crystal; symmetry; functional; remark; magnetic moment per atom [μ_B/atom]; experimental value
Ti2RuRh; Fm-3m; r2SCAN; -; 0.00; -
CsNiPdF5; Imma; r2SCAN+U; -; 0.00; -
Ge1 S2; P4_2/nmc; PBE; -; 0.00; -
Al(SeO3)Cl·6H2O; R3; r2SCAN+rVV10; -; 0.00; -
In1 Rh1 Ti6; Pm-3; PBE; -; 0.00; -
NaNiSe; P4/nmm; r2SCAN+rVV10; -; 0.33; -
Ca1 Co4 O5; C2/m; r2SCAN+U; -; 0.00; -
Cl6 Cs2 Cu1 In1; Fm-3m; r2SCAN+rVV10; -; 0.00; -
Cr2BeB2; Immm; r2SCAN; -; 0.00; -
H1 Ni2; P4/nmm; r2SCAN; -; 0.26; -
Mo1 Te4 W1; Pmma; r2SCAN+rVV10; -; 0.00; -
C3H3S2I; Fmm2; r2SCAN+D4; -; 0.00; -
Cl1 O1 Zr2; P-3m1; r2SCAN+rVV10; -; 0.08; -
Ge1 La2 Pt2 Si5; P4mm; r2SCAN; -; 0.00; -
Au1 F4 Na5; R-3m; r2SCAN+rVV10; -; 0.00; -
CaIn2P2; P63/mmc; HSEsol; -; 0.00; -
La1 Rh1 Si1; P2_13; r2SCAN; -; 0.00; -
LaH(CN2); P21/m; r2SCAN; -; 0.00; -
O7 V4; P2_1/c; r2SCAN+U; the magnetic order is undecided; 0.00; -
Sc3Ga2Si; Cmcm; r2SCAN; -; 0.00; -
Bi2 F6 I1 Rb1; Imm2; r2SCAN+rVV10; -; 0.00; -
Eu2O2S; P-3m1; r2SCAN+rVV10; -; 2.40; -
TiNi4Zn; Amm2; PBE; -; 0.00; -
Cd4 Hg1 Se5; P3m1; r2SCAN+rVV10; -; 0.00; -
Bi1 I6 La2 Li1; Cm; r2SCAN+D4; -; 0.00; -
Bi1 Ho1 Pt1; F-43m; PBE; 4f moments left out; 0.00; -
BaMg2Ag; Cmcm; PBE; -; 0.00; -
Rb3Mg2HgBi3; Cmme; r2SCAN+rVV10; -; 0.00; -
ilmenite-type NiMnO3; R-3; r2SCAN+U; -; 0.20; saturation moment per atom = 0.14 μB (ilmenite, approximate, per formula unit)
La2 Ni3 O9; R-3m; r2SCAN+U; -; 0.00; -
Ba1 Co1 O6 Si2; Fdd2; r2SCAN+U; the magnetic order is undecided; 0.30; -
Fe1 O3 Tb1; R3c; r2SCAN; 4f moments left out; 0.00; -